DFT (r2SCAN) gives RbGaBr6 in P1 a ΔH_f of -1.2 eV per atom.